DFT results

Within LDA, tetragonal Al3 P2 Sb1 [I-4m2] (-2% (001) biaxial strain) is found to have a strain energy per atom of 6.684 meV atom⁻¹ and an average in-plane normal stress (+ tensile, − compressive) of -2.381 GPa. Within MS-PBEl, cubic Ru2 Sn1 Zr1 [Fm-3m] (-0.5% (001) biaxial strain) is found to have a strain energy per atom of 1.181 meV atom⁻¹ and an average in-plane normal stress (+ tensile, − compressive) of -2.015 GPa. monoclinic Cd1 Hg2 S5 Se1 Zn3 [Cm] (+1.2% (001) biaxial strain) was studied in PBEsol, where its strain energy per atom equals 2.231 meV atom⁻¹ and its average in-plane normal stress (+ tensile, − compressive) equals 1.322 GPa. tetragonal C1 Ga2 Mn2 Y1 [P4/mmm] (-2% [100] uniaxial strain) was studied in MACE-MPA-0 (machine-learned potential), where its strain energy per atom equals 3.866 meV atom⁻¹ and its uniaxial stress (tension positive) equals -4.301 GPa. HfZrGe2O8 [I-4m2] (+3% biaxial strain in the (100) plane) was studied in PBEsol, where its strain energy per atom equals 28.68 meV atom⁻¹ and its average in-plane normal stress (+ tensile, − compressive) equals 12.35 GPa. trigonal Hf3 Pt2 S1 Se9 [P3m1] (-0.5% [1-100] uniaxial strain) was studied in rVV10, where its strain energy per atom equals 0.207 meV atom⁻¹ and its uniaxial stress (tension positive) equals -0.548 GPa. A15 Nb<sub>3</sub>In (-0.5% (110) biaxial strain) was studied in PET-OMAD-S (machine-learned potential), where its strain energy per atom equals 0.291 meV atom⁻¹ and its average in-plane normal stress (+ tensile, − compressive) equals -0.551 GPa. Within r2SCAN, orthorhombic B3 N2 P1 [Imm2] ((100)-plane biaxial strain: -1.5%, cell clamped out of plane) is found to have a strain energy per atom of 9.085 meV atom⁻¹ and an average in-plane normal stress (+ tensile, − compressive) of -12.44 GPa. wurtzite BP [P63mc] (+2.25% biaxial strain in the (11-20) plane, other dimensions held) was studied in LDA, where its strain energy per atom equals 16.23 meV atom⁻¹ and its average in-plane normal stress (+ tensile, − compressive) equals 9.844 GPa. kesterite CZTSe (under uniaxial strain of -3% in the [001] direction, other dimensions fixed) was studied in r²SCAN+D3(BJ), where its strain energy per atom equals 5.878 meV atom⁻¹ and its uniaxial stress (tension positive) equals -2.805 GPa. Cr3Si [Fm-3m] (-1.6% uniaxial strain along [001]) was studied in SevenNet-0 (machine-learned potential), where its strain energy per atom equals 0.999 meV atom⁻¹ and its uniaxial stress (tension positive) equals -1.794 GPa. tetragonal strontium hafnate [I4/mcm] (+1.5% (110) biaxial strain) was studied in PET-OMat-S (machine-learned potential), where its strain energy per atom equals 6.906 meV atom⁻¹ and its average in-plane normal stress (+ tensile, − compressive) equals 5.162 GPa. tetragonal As1 Cu1 Ga2 S2 [I-4m2] (+1% [100] uniaxial strain) was studied in PET-MAD-S 1.6+D3(BJ) (machine-learned potential), where its strain energy per atom equals 0.532 meV atom⁻¹ and its uniaxial stress (tension positive) equals 0.923 GPa. Within LDA, monoclinic zinc tungstate [P2/c] (-2.4% [001] uniaxial strain) is found to have a strain energy per atom of 4.283 meV atom⁻¹ and a uniaxial stress (tension positive) of -5.316 GPa. Within LAK, antiperovskite Mg<sub>3</sub>NSb (-1.6% (001) biaxial strain) is found to have a strain energy per atom of 4.842 meV atom⁻¹ and an average in-plane normal stress (+ tensile, − compressive) of -3.020 GPa. Within Stillinger-Weber (force field), Cd4S3Te [Cm] (-0.5% uniaxial strain along [100]) is found to have a strain energy per atom of 0.187 meV atom⁻¹ and a uniaxial stress (tension positive) of -0.458 GPa.